Calculated properties

crystal; space group; case; method; result
nickel monoaluminide; R-3m; +3% biaxial strain in the (0001) plane; PBEsol; "near-Fermi-level density of states (DOS, window half-width ≈ 0.2 eV) 0.385 states/eV per atom; ⟨v_F⟩ 6.663 10⁵ m/s; energy relative to the unstrained structure 18.31 meV per atom; average in-plane stress (tensile positive) 7.673 GPa"
KLaHfRuO6; F-43m; -; PBEsol; "near-Fermi-level density of states (DOS, window half-width ≈ 0.2 eV) 0.274 states/eV per atom; spin polarization around the Fermi energy -71.50 %"
Ni3Tl2S2; R-3m; -; PBE; near-Fermi-level density of states (DOS, window half-width ≈ 0.2 eV) 0.757 states/eV per atom
ReMoS2Te2; P3m1; +2% biaxial strain in the (0001) plane; LDA; near-Fermi-level density of states (DOS, window half-width ≈ 0.2 eV) 0.505 states/eV per atom